Crystal	System	Method	Remark	Polar displacement of the cations relative to the anions in the film's middle (in-plane magnitude) [Å]	Polar displacement of the cations relative to the anions in the film's middle (out-of-plane magnitude) [Å]
free-standing (100) slab of antipolar orthorhombic (Pbca) Hf0.5Zr0.5O2 with 6 cation layers	bare slab biaxially strained by -1.5%, Hf and Zr on alternating cation planes, indices based on a 10.0 × 5.2 × 5.1 Å unit cell	r²SCAN+rVV10	not checked against measurements	0.050	0.002